Simulation summary

| Compound | Case | Method | Remark | Result |
|---|---|---|---|---|
| Fe interstitial near the Si4O5N2–Si(001) interface | 0.2 Å into the Si from interface 2, bonded to 1 N + 4 Si at charge +2, bonded to 1 N + 5 Si at charge -1, Fermi level at the VBM of Si, against bcc Fe | HISS | one site in one model; includes a wider rearrangement of the stack; not converged with the cell's size; a hybrid's energy for a metal is a doubtful reference; not checked against measurements | defect formation energy in charge state +2 1.75 eV; defect formation energy in charge state -1 4.71 eV |
| interstitial H near the nitrided SiO2/4H-SiC(11-20) interface | 4.9 Å into the amorphous SiO2 from interface 2, bonded to 1 O at charge +1, bonded to 1 Si at charge -1, Fermi level at the VBM of 4H-SiC, against H2 molecules | r²SCAN | one site in one model; its depth differs with its charge; not checked against measurements | defect formation energy in charge state -1 3.50 eV |